First-principles data

With r²SCAN, we obtain for Al4B4P5As3 in P3m1 (remark: doubtful: it includes the strain energy of another functional's geometry) a formation energy from the elements of -0.23 eV per atom. With SCAN, we obtain for SnSeS in Imma an average volume per atom of 25.3 Å³/atom. Calculations on a free-standing 2D crystal of nickel iodide with GGA-PBE (remark: without LO-TO splitting) yield a top zone-centre optical mode of 165 cm^-1. Calculations on α-tin monoxide in P4/nmm (under biaxial strain of +2.4% in the (001) plane) with PBE+D3(BJ) yield a strain component in the direction normal to (001) of -1.717 %. With PET-OMat-S (machine-learned potential), we obtain for Mn3PdFe3 in R3 a G_VRH of 58.49 GPa, a Hill Young's modulus EH of 148.8 GPa, a c11 of 218.2 GPa, a c12 of 66.73 GPa, a c13 of 40.35 GPa and a c33 of 248.5 GPa. Calculations on Ga2TeSe in R3m (under biaxial strain of -1.2% in the (0001) plane) with r2SCAN+D3(BJ) yield an E(ε) − E(0) of 2.892 meV atom⁻¹ and an average in-plane stress (tensile positive) of -1.310 GPa. With PET-OMat-S (machine-learned potential), we obtain for a sheet of WMoS4 (+3% uniaxial strain in its plane, at right angles to a shortest lattice vector, other dimensions held) (remark: without LO-TO splitting) a top zone-centre optical mode of 440 cm^-1. Calculations on BaZrS3 in P63/mmc with GGA-PBE yield a lattice parameter along the a axis of 6.928 Å, a unit cell dimension c of 6.257 Å, a D_calc of 4.147 g/cc and an average nearest-neighbour interatomic distance of 2.745 Å.